With LDA on r²SCAN+rVV10 geometries, we obtain for a freestanding (001)-oriented tetragonal Hf0.5Zr0.5O2 (P42/nmc) thin film with a thickness of 6 cation layers (indexing cell: 3.6 × 3.6 × 5.2 Å, cation order: alternating Hf/Zr planes, HCl coverage: 1 per 26 Å² cell on each face) (remark: not checked against measurements; the film left that phase as it relaxed, and what it became depends on the search) a slab energy in excess of the bulk crystal and free HCl at 0 K, divided by the total area of both surfaces of 0.259 J/m^2, a ΔE vs. bulk m-phase (P21/c) and free HCl at 0 K of 153.5 meV per cation and a [E(slab + n HCl) − E(bare slab) − n E(HCl)]/n of -2.312 eV.
With r²SCAN on r²SCAN+rVV10 geometries, we obtain for a freestanding (111)-oriented nonpolar Pbcn ZrO2 thin film with a thickness of 5 cation layers (Miller indices based on a 5.0 × 5.6 × 5.2 Å unit cell, relaxed in-plane lattice constants, areas taken before relaxation, unpassivated) (remark: not checked against measurements; the Pbcn crystal isn't quite a minimum; the film left that phase as it relaxed, and what it became depends on the search) a slab energy in excess of the bulk crystal divided by the total area of both surfaces of 0.727 J/m^2, an energy with respect to the bulk monoclinic (P21/c) phase of 344.6 meV per cation and an absolute difference in E_vac between the top and bottom surfaces of 0.00 eV.
Calculations on an isolated slab with 8 metal-atom layers built from bulk ferroelectric Pca21 HfO2 in the (011) orientation (polar c axis, coverage of 4 H2O per 37 Å² on each face) with one-shot HSE06 on r²SCAN+rVV10 orbitals and geometries (remark: not checked against measurements; includes the effect of the field from its faces' net charge) yield a slab energy in excess of the bulk crystal and free H2O at 0 K, divided by the total area of both surfaces of -0.187 J/m^2 and a ΔE vs. bulk m-phase (P21/c) and free H2O at 0 K of 17.8 meV per cation.